{"compound": "InB₆P₂Sb₅", "space_group": "#160", "method": "DFT-LDA", "density of states N(E) averaged over approximately EF ± 0.4 eV [states/eV per atom]": 0.160}
{"compound": "LaEuP₂O₈", "space_group": "#119", "system": "(110) in-plane biaxial strain of +2%", "method": "GGA-PBEsol", "density of states N(E) averaged over approximately EF ± 0.4 eV [states/eV per atom]": 0.724, "spin polarisation near the Fermi level [%]": 91.92, "maximum atom-resolved spin moment [μB]": 6.041, "strain energy [meV/atom]": 4.287, "average in-plane stress (tensile positive) [GPa]": 2.718}
{"compound": "Ta₅V₃N₈", "space_group": "#42", "system": "+3.38% shear deformation between [001] and [100]", "method": "GGA-PBE", "density of states N(E) averaged over approximately EF ± 0.4 eV [states/eV per atom]": 0.130, "strain energy [meV/atom]": 8.137, "shearing stress [GPa]": 7.562}
{"compound": "ThCr2Si2-type BaCo₂As₂", "space_group": "#139", "system": "magnetic moments reversed on every other (110) plane", "method": "DFT-LDA", "density of states N(E) averaged over approximately EF ± 0.4 eV [states/eV per atom]": 0.867, "maximum atom-resolved spin moment [μB]": 0.282}
{"compound": "GeSi3C3Sn", "space_group": "P3m1", "system": "at 4 GPa", "method": "GFN1-xTB (tight binding)", "density of states N(E) averaged over approximately EF ± 0.4 eV [states/eV per atom]": 0.121}
{"compound": "Ti3O", "space_group": "P312", "system": "+2% biaxial strain in the (0001) plane", "method": "GGA-PBE", "density of states N(E) averaged over approximately EF ± 0.4 eV [states/eV per atom]": 0.665}
{"compound": "In7AlN7As", "space_group": "Pm", "method": "PBE+D3", "density of states N(E) averaged over approximately EF ± 0.4 eV [states/eV per atom]": 0.061}
{"compound": "HfGeSi₄P₈", "space_group": "#82", "method": "GGA-PBEsol", "density of states N(E) averaged over approximately EF ± 0.4 eV [states/eV per atom]": 0.256}
{"compound": "AlPt₃", "space_group": "#221", "method": "GGA-PBE", "density of states N(E) averaged over approximately EF ± 0.4 eV [states/eV per atom]": 0.574}
{"compound": "Co₄GeSi₃", "space_group": "#4", "method": "r²SCAN+rVV10", "density of states N(E) averaged over approximately EF ± 0.4 eV [states/eV per atom]": 0.534}
{"compound": "TaCoAl₁₀", "space_group": "#148", "system": "(0001) in-plane biaxial strain of -1.6%", "method": "WC", "density of states N(E) averaged over approximately EF ± 0.4 eV [states/eV per atom]": 0.353}
{"compound": "Ni₈Ge₅Si₃", "space_group": "#6", "system": "+3% shear deformation between [100] and [010]", "method": "r2SCAN meta-GGA", "density of states N(E) averaged over approximately EF ± 0.4 eV [states/eV per atom]": 0.292}
{"compound": "TiTa₂Nb₃N₆", "space_group": "#8", "system": "+4.5% shear deformation between [001] and [010]", "method": "WC", "density of states N(E) averaged over approximately EF ± 0.4 eV [states/eV per atom]": 0.359}
{"compound": "Ge₃P₄", "space_group": "#227", "method": "GGA-PBEsol", "remark": "doubtful", "density of states N(E) averaged over approximately EF ± 0.4 eV [states/eV per atom]": 0.483}
{"compound": "Pd₈In₃Sb", "space_group": "#187", "method": "AM05", "density of states N(E) averaged over approximately EF ± 0.4 eV [states/eV per atom]": 0.432}
{"compound": "Ta₃NbCr₂N₆", "space_group": "#6", "system": "FM ordering", "method": "GGA-PBE", "density of states N(E) averaged over approximately EF ± 0.4 eV [states/eV per atom]": 0.421, "spin polarisation near the Fermi level [%]": 63.12, "maximum atom-resolved spin moment [μB]": 1.507}
{"compound": "AlB₇N₆P₂", "space_group": "#6", "system": "pressurized to 0.5 GPa", "method": "GFN1-xTB (tight binding)", "density of states N(E) averaged over approximately EF ± 0.4 eV [states/eV per atom]": 0.164}
{"compound": "Hf₄CN₂", "space_group": "#67", "method": "PW91", "density of states N(E) averaged over approximately EF ± 0.4 eV [states/eV per atom]": 0.477}
{"compound": "SbB₅N₆", "space_group": "#187", "method": "DFT-LDA", "density of states N(E) averaged over approximately EF ± 0.4 eV [states/eV per atom]": 0.139}
{"compound": "MoW₂S₉", "space_group": "#65", "method": "GFN1-xTB (tight binding)", "density of states N(E) averaged over approximately EF ± 0.4 eV [states/eV per atom]": 0.318}
{"compound": "SnReS₂Se₂", "space_group": "#156", "method": "DFT-LDA", "density of states N(E) averaged over approximately EF ± 0.4 eV [states/eV per atom]": 0.453}
{"compound": "NbMoO4", "space_group": "C2/m", "system": "-1.2% biaxial strain in the (010) plane", "method": "GGA-PBEsol", "density of states N(E) averaged over approximately EF ± 0.4 eV [states/eV per atom]": 0.277, "strain energy [meV/atom]": 5.675, "average in-plane stress (tensile positive) [GPa]": -6.368}
{"compound": "In3PSb2", "space_group": "Fmm2", "method": "GGA-PBE", "remark": "doubtful: the cell's symmetry or starting geometry may have kept it from a lower structure", "density of states N(E) averaged over approximately EF ± 0.4 eV [states/eV per atom]": 0.553, "energy relative to the I4/mmm ordering [meV/atom]": -0.020}
{"compound": "MoV3O8", "space_group": "C2/m", "system": "-1.5% biaxial strain in the (001) plane", "method": "r2SCAN meta-GGA", "density of states N(E) averaged over approximately EF ± 0.4 eV [states/eV per atom]": 0.397, "spin polarisation near the Fermi level [%]": 91.99, "maximum atom-resolved spin moment [μB]": 1.182, "strain energy [meV/atom]": 4.342, "average in-plane stress (tensile positive) [GPa]": -4.454}